First-principles data

We ran r2SCAN ΔSCF on an O atom (of a hydroxyl; neighbours In at 2.11 Å (which has 6 O), In at 2.14 Å (6 O); H at 0.980 Å; 0.98 Å from the defect) at interstitial H (charge +1; as a hydroxyl; nearest metals In at 2.6 Å, Zn at 2.6 Å, In at 2.6 Å, Ga at 2.7 Å and Zn at 2.9 Å) in a-InGaZnO$_{4}$ (cooling rate 3 K/ps) (remark: a learned potential made the glass; includes a lasting rearrangement of the glass; without the cell's charged background, about 0.2 eV higher per unit of positive charge) and found that its core-level O 1s binding-energy shift (relative to its element's mean in the defect-free film) is 1.05 eV.